With r2SCAN + transition-state theory with a kT/h prefactor, we obtain for regular bond between two germanium atoms near the Ge(001)/GeO2 interface (1.1 Å into the Ge from interface 1, total charge 0, reaction: Ge-Ge + H2O → Ge-OH + H-Ge) (remark: one path at one site in one model; an end point may not be fully relaxed; not checked against measurements) a log10 kf (kf in s⁻¹, ZPE-corrected) at 125 °C of -16.7, a log10 kf (kf in s⁻¹, ZPE-corrected) at 400 °C of -4.4, a zero-point-corrected log10 of the reverse reaction rate in s⁻¹ at 125 °C of 1.2 and a zero-point-corrected log10 of the reverse reaction rate in s⁻¹ at 400 °C of 6.2.